Computed values

Formula  Symmetry  Functional  Result
ScNaAt$_4$  P2/m, #10  r2SCAN+rVV10  first-neighbor distance r(Sc–At) 2.96 Å; first-neighbor distance r(Na–At) 3.21 Å
Sn$_4$Ni$_2$Y$_3$  C2/m, #12  r2SCAN  first-neighbor distance r(Ni–Sn) 2.44 Å; first-neighbor distance r(Y–Ni) 2.91 Å; first-neighbor distance r(Y–Sn) 3.19 Å
Al$_5$Mg$_3$Sr$_4$  P6$_3$/mmc, #194  r2SCAN  shortest Al–Al bond length 2.78 Å; shortest Mg–Mg bond length 3.03 Å; first-neighbor distance r(Sr–Al) 3.41 Å
NbRb$_3$Br$_8$  P6$_3$mc, #186  r2SCAN+rVV10  first-neighbor distance r(Nb–Br) 2.51 Å; first-neighbor distance r(Rb–Br) 3.21 Å
CdGd$_2$S$_4$  Fd-3m, #227  r2SCAN+rVV10  first-neighbor distance r(Cd–S) 2.56 Å; first-neighbor distance r(Gd–S) 2.76 Å
Cs3PmSb2O6  P-3m1  r2SCAN  first-neighbor distance r(Sb–O) 1.94 Å; first-neighbor distance r(Pm–O) 2.37 Å; first-neighbor distance r(Cs–O) 3.17 Å
C$_{12}$H$_8$CuN$_4$O$_2$  P2$_1$, #4  r2SCAN+rVV10  first-neighbor distance r(C–H) 1.08 Å; shortest N–N bond length 1.14 Å; first-neighbor distance r(C–O) 1.26 Å; first-neighbor distance r(C–N) 1.33 Å; shortest C–C bond length 1.38 Å; first-neighbor distance r(Cu–O) 1.95 Å
C2H5O5P  P212121  r2SCAN+rVV10  first-neighbor distance r(H–O) 1.01 Å; first-neighbor distance r(C–H) 1.09 Å; first-neighbor distance r(C–O) 1.23 Å; first-neighbor distance r(P–O) 1.50 Å
Ba4RhIn  C2/c  r2SCAN  first-neighbor distance r(Ba–Rh) 3.08 Å; first-neighbor distance r(Ba–In) 3.66 Å
Mg$_6$Y$_5$La  Cmmm, #65  r2SCAN  first-neighbor distance r(Y–Mg) 3.26 Å; first-neighbor distance r(La–Mg) 3.35 Å
AuAg$_5$Pd$_6$  Cmmm, #65  r2SCAN  shortest Ag–Ag bond length 2.82 Å; first-neighbor distance r(Ag–Au) 2.82 Å; shortest Pd–Pd bond length 2.82 Å
Ba2MnPt4Sb3  P-4m2  r2SCAN  first-neighbor distance r(Mn–Pt) 2.67 Å; first-neighbor distance r(Pt–Sb) 2.67 Å; first-neighbor distance r(Ba–Pt) 3.53 Å
U3Co4Ge7  I4/mmm  r2SCAN  first-neighbor distance r(Co–Ge) 2.29 Å; first-neighbor distance r(U–Co) 2.94 Å; first-neighbor distance r(U–Ge) 2.94 Å
AlPt$_3$RbO$_8$  Cm, #8  r2SCAN  first-neighbor distance r(Al–O) 1.86 Å; first-neighbor distance r(Pt–O) 1.98 Å; first-neighbor distance r(Rb–O) 2.93 Å
PaEr$_2$K$_2$S$_6$  C2/m, #12  r2SCAN+rVV10  first-neighbor distance r(Er–S) 2.72 Å; first-neighbor distance r(Pa–S) 2.73 Å; first-neighbor distance r(K–S) 3.18 Å
Co7Ni  Fm-3m  r2SCAN  shortest Co–Co bond length 2.48 Å; first-neighbor distance r(Co–Ni) 2.48 Å
Ru$_2$Mg$_5$La  P4$_2$/ncm, #138  r2SCAN  first-neighbor distance r(La–Ru) 2.47 Å; first-neighbor distance r(Mg–Ru) 2.67 Å
C$_{20}$H$_{16}$Cu$_2$N$_4$O$_{21}$V$_8$  P-1, #2  r2SCAN+rVV10  first-neighbor distance r(H–C) 1.08 Å; first-neighbor distance r(N–C) 1.33 Å; first-neighbor distance r(V–O) 1.59 Å; first-neighbor distance r(Cu–O) 1.93 Å
Cd$_3$NaRb$_4$F$_{12}$  Im-3m, #229  r2SCAN  first-neighbor distance r(Cd–F) 2.13 Å; first-neighbor distance r(Na–F) 2.26 Å; first-neighbor distance r(Rb–F) 3.10 Å
monoclinic CrI$_3$  -  r2SCAN+U+rVV10  first-neighbor distance r(Cr–I) 2.74 Å
CaY2Ag3  P-3m1  r2SCAN  first-neighbor distance r(Y–Ag) 3.08 Å; first-neighbor distance r(Ca–Ag) 3.14 Å
ordered TiFeRhIn$_{0.5}$Al$_{0.5}$  P-4m2, #115  r2SCAN  first-neighbor distance r(Rh–Al) 2.59 Å; first-neighbor distance r(Ti–Rh) 2.59 Å; first-neighbor distance r(Ti–Fe) 2.62 Å; first-neighbor distance r(Fe–In) 2.69 Å
Mg2CoRuSb2  Ibam  r2SCAN  first-neighbor distance r(Co–Sb) 2.60 Å; first-neighbor distance r(Ru–Sb) 2.67 Å; first-neighbor distance r(Mg–Ru) 2.75 Å
CuSrNaS$_2$  P2/c, #13  r2SCAN  first-neighbor distance r(Cu–S) 2.13 Å; first-neighbor distance r(Na–S) 2.81 Å; first-neighbor distance r(Sr–S) 3.01 Å